formula & space group & case & method & result \\
\hline
Cu & Fm-3m & Al-W complex formed by replacing two Cu atoms with one Al and one W, supercell of 108 sites, pair distance 2.66 Å, ideal sites 2.53 Å apart, 4 shared host neighbours & DFT (r2SCAN) & excess relaxation volume of the pair over the two separated defects combined 0.4 Å3; largest displacement among the host lattice atoms 0.07 Å; Bader charge on Al 1.78 e; shortest aluminum-copper distance 2.48 Å; Al off-site displacement 0.08 Å; Bader charge on W 0.21 e \\
Ru & P6$_3$/mmc & interstitial-interstitial C–O complex, 96-site supercell, pair separation 3.16 Å, 1 common host neighbor, C coordinated by 6 Ru and O by 4 Ru & DFT (r2SCAN) & excess relaxation volume of the pair over the two separated defects combined 0.4 Å3; largest displacement among the host lattice atoms 0.35 Å; Bader charge on C -0.83 e; shortest carbon-ruthenium distance 1.93 Å; Bader charge on O -0.96 e; shortest oxygen-ruthenium distance 1.87 Å \\